H transfer from CH<sub>3</sub>OH* to hfac* to form Hhfac* and CH<sub>3</sub>O* on the Ir(111) surface, Hhfac: hexafluoroacetylacetone (enol), hfac: hexafluoroacetylacetonate by harmonic transition-state theory on rev-vdW-DF2 (remark: this method missed its lab check on barriers; a lower minimum lies just before the saddle) -> log10 of the forward rate constant in s⁻¹ (200 °C, per site at unit coverages) 11.0, log10 of the forward rate constant in s⁻¹ (300 °C, per site at unit coverages) 11.3, log10 of the forward rate constant in s⁻¹ (400 °C, per site at unit coverages) 11.5